## MoSi2 [I4/mmm], Na migration by the interstitial mechanism
RPBE on r²SCAN geometries results
remark: not checked against measurements; may not be converged with the cell's size
E_sol of Na at the highest saddle point (μ_Na = E_bulk): 9.34 eV

## tungsten disilicide [#139], Mg_i diffusion
r2SCAN results
remark: not checked against measurements; may not be converged with the cell's size
E_sol of Mg at the highest saddle point (μ_Mg = E_bulk): 9.21 eV

## Ta [P42/mnm], Si migration by the interstitial mechanism
optB86b-vdW on r²SCAN geometries results
remark: not checked against measurements
E_sol of Si at the highest saddle point (μ_Si = E_bulk): 2.30 eV

## titanium diboride [#191], Al_i diffusion
PBEsol on r²SCAN geometries results
remark: not checked against measurements; may not be converged with the cell's size
E_sol of Al at the highest saddle point (μ_Al = E_bulk): 11.73 eV

## tungsten [#223], Ru_i diffusion
r2SCAN results
remark: not checked against measurements
E_sol of Ru at the highest saddle point (μ_Ru = E_bulk): 7.55 eV